Computed values

formula	system	theory	remark	result
CoCp2 adsorbed on hydroxylated wurtzite ZnO(0001), with 5.6 bridging OH per nm²	coverage 0.92 per nm², reacted: split into CoC5H5 (on O) and C5H5 (on Zn), 5 Co-C bonds opened	HSE06-D3//r²SCAN+rVV10	not checked against measurements; the slab has an unscreened polarization field; other products may be lower	reactive adsorption energy from the gas (negative if exothermic) -1.97 eV
baddeleyite (ZrO2)	gold incorporated on the zirconium sublattice (Au_Zr), total magnetic moment 1 μB for q = -4 and 0 μB for q = -5	HSE06 hybrid DFT	it has rearranged away from the named sites; one charge is never the lowest (negative U); an unsure charge correction; the host also self-traps holes; such barriers missed their lab check, and real ones can be far lower	Marcus activation energy for hole capture by the defect in charge state -5 1.39 eV
F-bearing amorphous SiO2, rearranged	one impact of a neutral 25 eV Xe atom, incidence: normal, impact parameters: 0.56 Å (F, 1.4 Å deep) and 0.92 Å (Si, 2.3 Å deep), slab temperature: 0 K, depth origin: topmost host atom, positive downward	r²SCAN molecular dynamics	the slab is thin for this impact; one trajectory, not a mean; a learned potential made the glass	projectile depth after 1.3 fs -2.17 Å; projectile depth after 11.6 fs -1.54 Å; projectile depth after 22.4 fs -0.89 Å; projectile depth after 33.9 fs -0.25 Å; projectile depth after 47.1 fs 0.36 Å; projectile depth after 63.3 fs 0.98 Å
lone Ag adatom at a square-microfaceted A step on Cu(111)	-	transition-state theory on RPBE with r²SCAN+rVV10's prefactor	the same calculation in r2SCAN+rVV10 missed its lab check on barriers; only a scale, as the barrier is under 3 kT	rate constant k(25 °C) per path for terrace hops 2.4e+11 s⁻¹; rate constant k(100 °C) per path for terrace hops 3.4e+11 s⁻¹; rate constant k(250 °C) per path for terrace hops 4.9e+11 s⁻¹; rate constant k(400 °C) per path for terrace hops 5.9e+11 s⁻¹
C diffusion along the coincidence interface of Cu(111) with Ta-terminated WC-type TaN(0001)	matched at 4:3 surface cells, rotated by 30°, TaN strained by -0.6% and -0.6%	DFT (PBEsol)	the same calculation in r2SCAN missed its lab check; an idealized interface	energy of substitutional C relative to the lowest-energy C configuration there 0.73 eV
N vacancy with added H near the interface of Si3N4 on the polar faces of GaN	1.4 Å from the Si3N4/Ga-face GaN(0001) interface (interface 1), on the GaN side	HSE06 hybrid DFT	one site in one model; shallow levels aren't counted; the passivant doesn't stay bonded at the defect; the defect moves or rebonds away from this site; a charge that is stable in HSE06 wasn't tried in r2SCAN; its depth differs with its charge	stable charge state at the VBM of GaN 4 e; charge state with the lowest formation energy for E_F at the CBM of GaN 0.00 e
Ruddlesden-Popper Ba4Zr3O10	(001) film at -2% biaxial strain, space group Cmce	HSE06 on r²SCAN+rVV10 geometries	not checked against measurements; the Ruddlesden-Popper cell can't hold tilts that may lower it	computed energy gap 5.03 eV
Au adatom on graphene, biaxial tensile strain ε = 1.5%, single-adatom limit	-	DFT (PBEsol)	the same calculation in r2SCAN+rVV10 missed its lab check on metal adatoms	adsorption energy referenced to the isolated gas-phase atom (negative if bound) -0.444 eV